DFT results

- LaBiOSe2 (P21/m): r2SCAN+rVV10 ΔE_f -1.94 eV atom⁻¹
- rock-salt mercuric sulfide (Fm-3m): r2SCAN+rVV10 ΔE_f -0.10 eV atom⁻¹; vs observed: HgS (cinnabar, P3121): formation enthalpy = -13.9 kcal/mol, or -0.301 eV/atom (298 K)
- CoMn2Ge2 (C2/m): r2SCAN ΔE_f -0.18 eV atom⁻¹
- AgK (Pm-3m): r2SCAN ΔE_f 0.14 eV atom⁻¹
- Al4ZnCoHf (P4/mmm): r2SCAN ΔE_f -0.43 eV atom⁻¹
- BaFe2OSe2 (Pmmn): r2SCAN+rVV10 ΔE_f -1.40 eV atom⁻¹
- CoLi2O3 (C2/m): r2SCAN+U ΔE_f -1.68 eV atom⁻¹
- SnAuMn (F-43m): PBE ΔE_f -0.03 eV atom⁻¹